Formula  System  Functional  Remark  O 1s binding energy (referenced to the vacuum level of the adsorbate-free surface, calibrated to one measured line) [eV]  O 1s chemical shift referenced to the substrate's own O 1s line [eV]
α-cristobalite SiO2(101) with 4.9 single silanols per nm²  surface O atom (bonded to H and Si, and to Ti of the adsorbate; donating an H bond to O; level with the adsorbate-free surface's top heavy atom) beside intact adsorbed TiBr4, coverage 0.61 per nm²  PBEsol ΔSCF on r2SCAN+rVV10 geometries  its lab check passed, but had no case like this  538.81  0.86